DFT results

6H-ZnS by r2SCAN → average linear TEC at T = 1000 K 8.3 ppm/K, average linear TEC at T = 1300 K 8.3 ppm/K
CoCl2·H2O (Pna2_1, orthorhombic) by r²SCAN+U+rVV10 → shortest O–H distance 0.97 Å, shortest Co–O distance 2.00 Å, shortest H–Cl distance 2.21 Å, shortest Co–Cl distance 2.43 Å
Al2La6GeS14 (P3, trigonal), p-type carriers by HSE06 + spin-orbit coupling → thermoelectric power (TEP) at 900 K with doping of 1e+18 per cubic centimetre 673 μV/K, thermoelectric power (TEP) at 900 K with doping of 1e+19 per cubic centimetre 475 μV/K, thermoelectric power (TEP) at 900 K with doping of 1e+20 per cubic centimetre 282 μV/K, thermoelectric power (TEP) at 900 K with doping of 1e+21 per cubic centimetre 115 μV/K
RhScZnO4 (Imma, orthorhombic) by r2SCAN → electron Fröhlich coupling constant 1.31, binding energy of the electron polaron 81 meV, electron effective mass including polaronic renormalisation 0.77 m₀, Fröhlich polaron coupling constant for holes 2.41, Eb (hole polaron) 152 meV, effective mass of the hole polaron 3.3 m₀